r2SCAN+rVV10 run on InO (indium monoxide) (I4/mmm, tetragonal) finished: net magnetic moment μ = 0.0 μ_B/atom
Boltzmann equation in PET-MAD, on a structure that the potential relaxed and DFT didn't run on Cu₃Cd₂SbO₆ (P6₃/mcm, hexagonal), temperature: 300, grain: 50 finished: mean lattice thermal conductivity κ_L at 300 K (BTE, machine learning potential) = 6.55 W m-1 K-1, MLIP-BTE average κ_lat at 300 K with no isotope scattering = 6.69 W m-1 K-1, mean relative phonon linewidth at 300 K (BTE, machine-learning potential) = 2.70 %, proportion of lattice thermal conductivity due to interband phonon tunnelling at 300 K (Boltzmann transport, machine-learned interatomic potential) = 3.95 %, four-phonon scattering rate normalized to the total rate for heat-carrying phonons at 300 K (BTE with MLP force constants) = 13.4 %, Λ at κ_cum/κ_L = 0.5 (MLP-based phonon BTE, 300 K) = 71.2 nm
r2SCAN meta-GGA run on Mg4Ti5N9 (C2/m) finished: theoretical E_g = 0.0 eV
r2SCAN meta-GGA run on ScSnS₃ (R-3, rhombohedral) finished: bulk modulus B = 46 GPa
r2SCAN meta-GGA run on W₄Re₂CN (P-6m2, hexagonal) finished: net magnetic moment μ = 0.0 μ_B/atom
phonons alone in r2SCAN, at 300 K run on CuBe4 (I4/m) finished: r2SCAN electron mean free path at 300 K = 14.9 nm
r2SCAN+rVV10 run on Ge2SeS (R3m) finished: volume per atom = 22 A^3/atom
rev-vdW-DF2 run on Ge₂Si₂IBr (P3m1, trigonal) finished: crystal density = 4.16 g/cm^3, E_compound − E_competing phases = 65 meV atom⁻¹
Boltzmann transport at a constant relaxation time (r2SCAN's bands fitted to HSE06's, with spin-orbit coupling) run on CdAs2 (P41212), temperature: 300, bands: hse06, doping: 20 finished: S (p-type, 10²⁰ cm⁻³, 300 K, constant τ) = 192 uV/K, hole m*_cond at p = 10²⁰ cm⁻³ and 300 K = 0.80 m₀, complexity factor (p-type, 10²⁰ carriers/cm³, 300 K) = 3.8, p-type PF_max (300 K, τ = 10 fs) = 13.4 μW/(cm K²), maximum p-type power factor along the best axis at 300 K (τ = 10 fs) = 19.0 μW/(cm K²), p-type PF_best/PF_worst at 300 K and the optimal doping for the best axis = 1.8
r2SCAN+rVV10 run on wurtzite indium nitride (P6₃mc, hexagonal) finished: bulk modulus B = 144 GPa; vs experiment: bulk modulus = 139 GPa (wurtzite, from measured elastic constants)
r2SCAN meta-GGA run on LaNb3O6 (P-62m) finished: net magnetic moment μ = 0.0 μ_B/atom
HSE06 hybrid DFT run on TiAuAl (F-43m, cubic) finished: theoretical lowest direct bandgap = 1.23 eV
r2SCAN meta-GGA run on Cs₄Hg₃ZnIn₂Al₂Te₁₂ (C2, monoclinic) finished: net magnetic moment μ = 0.0 μ_B/atom
r2SCAN meta-GGA run on NdPdSb₂ (P4/nmm, tetragonal) finished: root mean square Fermi velocity = 4.76 10⁵ m/s, ω_p,max/ω_p,min = 1.89
r2SCAN meta-GGA run on HgBe4Te5 (I-4), (120) surface finished: valence band maximum below the vacuum level = 5.5 eV
r2SCAN+rVV10 run on Ra₃Sn₂O₅S₂ (I4/mmm, tetragonal) finished: volume per atom = 19 A^3/atom
r2SCAN meta-GGA run on Be₃MnS₄ (I-42m, tetragonal) finished: modulus of rigidity (G) = 46 GPa, modulus of elasticity = 118 GPa
r2SCAN+rVV10 run on Na2Ca5Si4S8 (P-3m1) finished: theoretical E_P at the smallest direct gap = 3.11 eV
r2SCAN meta-GGA run on Zr3GaB (Pm-3m) finished: bulk modulus B = 121 GPa
r2SCAN, with independent particles run on Pr₄W₈Si₈C₃ (P4/mmm, tetragonal) finished: Im(ñ) of the film at 365 nm = 2.67, Re(ñ) of the film at 365 nm = 3.13
r2SCAN meta-GGA run on A15 Ti₃Sb, (111) surface finished: work function Φ = 3.6 eV
r2SCAN+U+rVV10 run on K5MnZrTaO5F6 (P4/nmm) finished: max. atomic moment = 4.14 μB, μ_0M = 0.00 T, energy of the lowest non-ferromagnetic order relative to the ferromagnetic state = -33 meV per magnetic atom
HSE06 hybrid DFT run on Zn₄In₂As₃I₅ (Pmm2, orthorhombic) finished: theoretical E_g = 1.2 eV
r2SCAN meta-GGA run on SrGd₂ThAs₄ (P2/c, monoclinic) finished: bulk modulus B = 72 GPa
r2SCAN meta-GGA run on Li₂InAl (R-3m, rhombohedral) finished: modulus of rigidity (G) = 27 GPa, modulus of elasticity = 69 GPa
HSE06+D3 run on CsI₂Cl (P6₃/mmc, hexagonal) finished: net magnetic moment μ = 0.0 μ_B/atom
Boltzmann equation in r2SCAN run on Al₄Ge₃O₁₂ (C2/m, monoclinic), temperature: 300 finished: directionally averaged lattice thermal conductivity κ_L at 300 K from the r2SCAN phonon BTE = 23.90 W m-1 K-1, minimum over directions of the r2SCAN lattice thermal conductivity (LTC) at 300 K = 14.9 W m-1 K-1, ratio of maximum to minimum directional lattice thermal conductivity at 300 K from the Boltzmann transport equation with the r2SCAN functional = 2.56, mean relative phonon linewidth at 300 K (BTE, r2SCAN) = 0.83 %, fraction of the phonon thermal conductivity carried by interband tunneling at 300 K (r2SCAN BTE) = 2.30 %
HSE06 hybrid DFT run on Mg4HgCd2ZnSb16 (P1) finished: theoretical E_g = 0.8 eV
Boltzmann equation in r2SCAN+rVV10 run on AuAlSnTe₄ (I-4, tetragonal), temperature: 300 finished: directionally averaged lattice thermal conductivity κ_L at 300 K from the r2SCAN phonon BTE = 0.91 W m-1 K-1, smallest principal value of the lattice thermal conductivity tensor at 300 K from the Boltzmann transport equation with r²SCAN = 0.83 W m-1 K-1, ratio of maximum to minimum directional lattice thermal conductivity at 300 K from the Boltzmann transport equation with the r2SCAN functional = 1.15, mean relative phonon linewidth at 300 K (BTE, r2SCAN) = 2.71 %, fraction of the phonon thermal conductivity carried by interband tunneling at 300 K (r2SCAN BTE) = 5.86 %
r2SCAN+U run on NiSi(BO₃)₂ (R-3, rhombohedral) finished: modulus of rigidity (G) = 126 GPa, modulus of elasticity = 314 GPa
r2SCAN, at 300 K with vibrations run on Y3AlO6 (Cmc21) finished: mean atomic volume at T = 300 K (r²SCAN, lattice vibrations included) = 13.19 A^3/atom
r2SCAN+rVV10 run on K₂InGaSn₄ (P2₁, monoclinic), (301) surface finished: γ_surf = 0.6 J/m²